GaRa3N3 (No. 64) / r²SCAN / crystal density 8.55 g/cc / energy relative to competing phases 141 meV atom⁻¹ / cohesive energy per atom 3.47 eV atom⁻¹
Zr3N4 (No. 11) / r²SCAN / crystal density 6.17 g/cc / cohesive energy per atom 6.92 eV atom⁻¹ / density of states at the Fermi level 0.127 per eV per atom; vs lab value: Zr3N4 (cubic (c-Zr3N4), I-43d): density = 7.15 g/cm³
Hg2CaO2 (No. 12) / r²SCAN / crystal density 8.55 g/cc / cohesive energy per atom 3.25 eV atom⁻¹
Li9Cu7Te8 (F-43m) / r²SCAN+rVV10 / crystal density 5.62 g/cc / energy relative to competing phases 38 meV atom⁻¹ / cohesive energy per atom 3.30 eV atom⁻¹
Ta3Co2NiTe6 (No. 157) / r²SCAN+rVV10 / crystal density 8.65 g/cc / energy relative to competing phases 24 meV atom⁻¹ / cohesive energy per atom 4.95 eV atom⁻¹ / density of states at the Fermi level 0.59 per eV per atom
LiGeTaWO8 (No. 113) / r²SCAN / crystal density 7.35 g/cc / energy relative to competing phases 22 meV atom⁻¹ / cohesive energy per atom 6.11 eV atom⁻¹
SeS (No. 154) / r²SCAN / crystal density 3.25 g/cc / energy relative to competing phases 53 meV atom⁻¹ / cohesive energy per atom 2.69 eV atom⁻¹; vs lab value: SeS (phase not stated): density = 3.29 g/cm³
MoWMgCuO8 (No. 2) / r²SCAN / crystal density 6.27 g/cc / energy relative to competing phases 14 meV atom⁻¹ / cohesive energy per atom 5.63 eV atom⁻¹
Ti3Si3As2Te (No. 59) / r²SCAN / crystal density 5.62 g/cc / cohesive energy per atom 4.66 eV atom⁻¹ / density of states at the Fermi level 0.339 per eV per atom
L10 RhV / r²SCAN / crystal density 9.53 g/cc / energy relative to competing phases 43 meV atom⁻¹ / cohesive energy per atom 5.46 eV atom⁻¹ / density of states at the Fermi level 1.04 per eV per atom
SrIr3Ge3 (I4/mmm) / r²SCAN / crystal density 10.61 g/cc / energy relative to competing phases 89 meV atom⁻¹ / cohesive energy per atom 5.49 eV atom⁻¹ / density of states at the Fermi level 0.26 per eV per atom
Zn4GeTe5 (P3m1) / r²SCAN+rVV10 / crystal density 5.77 g/cc / energy relative to competing phases 19 meV atom⁻¹ / cohesive energy per atom 2.75 eV atom⁻¹
Zr3ScC3O (No. 38) / r²SCAN / crystal density 6.06 g/cc / energy relative to competing phases 44 meV atom⁻¹ / cohesive energy per atom 7.39 eV atom⁻¹ / density of states at the Fermi level 0.21 per eV per atom
IrLi (No. 194) / r²SCAN+rVV10 / crystal density 12.58 g/cc / energy relative to competing phases 25 meV atom⁻¹ / cohesive energy per atom 4.81 eV atom⁻¹ / density of states at the Fermi level 0.53 per eV per atom
LaCaN3 (No. 109) / r²SCAN / crystal density 4.87 g/cc / energy relative to competing phases 13 meV atom⁻¹ / cohesive energy per atom 5.06 eV atom⁻¹
FeCoAs (P-62m) / r²SCAN / crystal density 8.43 g/cc / energy relative to competing phases 201 meV atom⁻¹ / cohesive energy per atom 4.12 eV atom⁻¹ / density of states at the Fermi level 0.28 per eV per atom